Simulation summary

| Compound | Case | Functional | Remark | Result |
|---|---|---|---|---|
| amorphous SiO2 with 4.1 OH per nm² | etch step (*O)2SiF2 + HCl(g) + H2O(g) → (*O)SiClF2 + *OH + H2O(g) (HCl breaking the Si-O back bond, with H2O as the proton's relay; once the site has reacted with 1 HF), at a site where one Si atom starts bonded to F at 1.57, F at 1.58, O at 1.59, O at 1.61 Å, 1.45 nm² cell | r²SCAN+rVV10 | this method missed its lab check on barriers; one patch of a glass that a learned potential made; one site of one small amorphous model; the surface is metastable, as it has a lower form | Ea from the adsorbed state 0.90 eV; transition-state energy relative to the separated reactants -0.33 eV; reverse barrier from the adsorbed products 0.20 eV; max_(i<j) (Ej − Ei) along the reaction path, including desorption 1.21 eV |
| hydrogen-terminated 4H-SiC (0001) with bilayer-height steps | reaction CH3(g) + H* → CH4(g) (abstraction by a radical) at a surface C atom at a step's edge, 2.62 nm² cell | ωB97M-V//r²SCAN+rVV10 | r2SCAN+rVV10 missed its lab check on barriers | Ea from the adsorbed state 0.60 eV; transition-state energy relative to the separated reactants 0.42 eV; reverse barrier from the adsorbed products 0.79 eV; ΔE‡_overall, largest rise from any state to a subsequent one, desorption step included 0.60 eV |
| Si0.5Ge0.5(100)-(2×1) surface, each dimer atom capped by one H | etch step (*Si)2(*SiH)GeF + HF(g) → (*Si)2GeF2 + *SiH2 (HF breaking the Ge-Si dimer bond), at a site where one Ge atom starts bonded to F at 1.76, Si at 2.40, Si at 2.41, Si at 2.45 Å, 1.22 nm² cell | rev-vdW-DF2//r²SCAN+rVV10 | r2SCAN+rVV10 missed its lab check on barriers; one random arrangement of the alloy | Ea from the adsorbed state 1.44 eV; transition-state energy relative to the separated reactants 1.02 eV; Eb,rev 1.66 eV |
| Pt(111) surface, no adsorbates or surface termination groups | reaction MoO2Cl2 → MoOCl2* + O* (dissociative adsorption), 1.07 nm² cell | r²SCAN+rVV10 | this method missed its lab check on barriers; its electronic state is in doubt; other bonds change too | activation barrier relative to the start of the reaction pathway 1.23 eV; transition-state energy relative to the separated reactants -0.48 eV; energy barrier of the reverse step 0.38 eV; Ea,overall (largest energy increase from any state to a later one) 1.23 eV |
| bare (110) face of tungsten | reaction C2H3O2* → CH3* + CO2 at a full inhibitor layer of acetic acid (bound by AcOH → C2H3O2* + ½ H2; 7.4 per nm²), 1.48 nm² cell | r²SCAN+rVV10 | this method missed its lab check on layers' densities and losses; a higher saddle may lie on the way | activation energy (E_act) 3.26 eV |
| bare InN(10-10) | reaction Mg (adatom) + In (top layer) → Mg (top layer) + In (adatom) (an adatom's exchange into the top layer), 1.61 nm² cell | HSE06-D3(BJ)//r²SCAN+rVV10 | not checked against measurements | forward reaction barrier, Ea,fwd 0.82 eV; backward barrier from an intermediate 1.80 eV |
| amorphous HfO2 with 6.7 OH/nm² | reaction O-H* + Hf(OtBu)4 → O-Hf(OtBu)3* + tBuOH (Hf(OtBu)4 = tetrakis(tert-butoxo)hafnium) at a full inhibitor layer of butanethiol (bound by BuSH + OH* → C4H9S* + H2O; 3.3 per nm²), 1.19 nm² cell | rev-vdW-DF2//r²SCAN+rVV10 | not checked against measurements; a surface atom is drawn up, over an unknown barrier; an unconfirmed saddle; crowded by its periodic images; one patch of a glass that a learned potential made | activation barrier relative to the adsorbed state 1.78 eV |
| bare Cu(100) | reaction HfCl4 → HfCl3* + Cl*, 1.01 nm² cell | rev-vdW-DF2//r²SCAN+rVV10 | r2SCAN+rVV10 missed its lab check on barriers | activation barrier relative to the adsorbed state 0.28 eV; transition-state energy relative to the separated reactants -0.81 eV |
| otherwise clean Ge(001)-2×1, strained by +1.5% in its plane | reaction SiH2* → SiH* + H* (decomposition of an adsorbed fragment; the group's H moves to a surface Ge atom that is two bonds from its site) bridging the two atoms of one dimer (Ge and Ge), 2.64 nm² cell | RPBE//r²SCAN+rVV10 | r2SCAN+rVV10 missed its lab check on barriers | forward reaction barrier, Ea,fwd 1.30 eV; energy barrier of the reverse step 0.98 eV |
| adsorbate-free InP(110) | reaction HfCl4 → HfCl3* + Cl* (dissociative adsorption), 1.47 nm² cell | ωB97M-V//r²SCAN+rVV10 | r2SCAN+rVV10 missed its lab check on barriers | Ea from the adsorbed state 0.50 eV; transition-state energy relative to the separated reactants -1.08 eV; energy barrier of the reverse step 0.08 eV |
| amorphous phase of TiO2 | reaction Ti-O + NH3 → Ti-NH2 + H-O of one molecule with one Ti-O bond, at one 1.92 Å bond picked for a low transition state, with the attacked Ti bonded to 5 O, and the leaving O to 3 Ti at angles of 105° and 114° to the bond | PBE0-D3(BJ) on r²SCAN+rVV10 geometries | barely checked against measurements; a learned potential made the glass; other bonds change too; probably about 0.2 eV too low, to judge by coupled cluster on molecules; the search is unsure in glasses with a metal; includes the molecule's move from another atom, where it may react more easily; the attacked bond doesn't fully break | activation energy relative to the molecule's lowest-energy state next to the bond 1.12 eV |
| otherwise adsorbate-free GaAs(110) surface | reaction PH3(g) + CH3* → PH2* + CH4(g) (exchange with a surface group; the molecule's H atom bonds to the surface group's C atom, and the rest of the molecule stays on the surface) at a surface Ga atom, a neighbouring As bears H, 1.35 nm² cell | RPBE//r²SCAN+rVV10 | not checked against measurements | Ea from the adsorbed state 1.24 eV; transition-state energy relative to the separated reactants 1.03 eV; reverse barrier from the adsorbed products 1.52 eV |
| hydrogen-terminated silicon (110) with one Si-H bond per top-layer atom | etch step (*Si)(*SiH)2SiF + H2O(g) → (*SiH)2SiF(OH) + *SiH (H2O breaking the Si-Si back bond), 1.25 nm² cell | RPBE//r²SCAN+rVV10 | r2SCAN+rVV10 missed its lab check on barriers; a higher saddle may lie on the way | Ea (from the adsorbed state) 1.47 eV; transition-state energy relative to the separated reactants 1.48 eV; Ea (reverse) 1.65 eV |
| amorphous InGaZnO4 with an OH coverage of 6.9 nm⁻² | etch step *In + *OH + HF(g) → *In-F + H2O(g) (HF turning OH into H2O, with its F going to In), 1.16 nm² cell | RPBE//r²SCAN+rVV10 | not checked against measurements; a higher saddle may lie on the way; one patch of a glass that a learned potential made; the saddle covers only a later part of the step; the surface is metastable, as it has a lower form | Ea from the initial state of the path 0.02 eV; transition-state energy relative to the separated reactants -0.79 eV; max_(i<j) (Ej − Ei) along the reaction path, including desorption 0.34 eV |
| HfF4(100) with one added HfF4 unit | ligand transfer F* + AlCl(CH3)2 → Cl* + AlF(CH3)2, which hands Cl to the added Hf atom (originally bonded to 6 F), 1.52 nm² cell | r²SCAN+rVV10 | this method missed its lab check on barriers; a barrierless path may exist; a higher saddle may lie on the way; a lower path may exist | Ea from the adsorbed state 0.36 eV; transition-state energy relative to the separated reactants -1.36 eV; reverse barrier from the adsorbed products 0.58 eV; max_(i<j) (Ej − Ei) along the reaction path, including desorption 1.98 eV |
| amorphous Ta2O5 with 4.7 OH per nm² | reaction O-H* + HfCl4 → O-HfCl3* + HCl, 1.27 nm² cell | ωB97M-V//r²SCAN+rVV10 | r2SCAN+rVV10 missed its lab check on barriers; a lower path may exist; one patch of a glass that a learned potential made; the slab has a lower form | activation barrier relative to the adsorbed state 0.99 eV; transition-state energy relative to the separated reactants -1.37 eV |